Simulation summary

| Crystal | Space group | Method | Plasma frequency ωp [eV] | r.m.s. Fermi speed [×10⁵ m/s] | Product of resistivity and mean free path [×10⁻¹⁶ Ω m²] | Smallest intraband plasma frequency [eV] | Maximum plasma frequency [eV] | Best-axis ρλ [×10⁻¹⁶ Ω m²] |
|---|---|---|---|---|---|---|---|---|
| Ca6As2N | #14 | r2SCAN+rVV10 | 0.42 | 1.72 | 534 | 0.37 | 0.49 | 429 |
| Ni6Ca3As5 | #59 | r2SCAN meta-GGA | 2.89 | 2.80 | 18.1 | 2.09 | 3.87 | 10.7 |
| GaNiMg | #74 | r2SCAN meta-GGA | 4.80 | 6.53 | 15.1 | 3.68 | 5.78 | 11.0 |
| Pd14AgTe | Amm2 | r2SCAN meta-GGA | 2.90 | 2.08 | 14.7 | 2.30 | 3.18 | 13.1 |
| Co4Si | P-1 | r2SCAN meta-GGA | 4.36 | 3.31 | 13.2 | 4.23 | 4.59 | 11.6 |
| Mn2MgC | #194 | r2SCAN meta-GGA | 2.82 | 2.97 | 20.1 | 1.44 | 3.31 | 15.3 |
| ZnPt8La3 | #160 | r2SCAN meta-GGA | 3.11 | 4.20 | 22.4 | 2.96 | 3.18 | 20.9 |
| Ni2Hf3Ge3 | #63 | r2SCAN meta-GGA | 3.19 | 3.77 | 19.5 | 2.86 | 3.43 | 16.6 |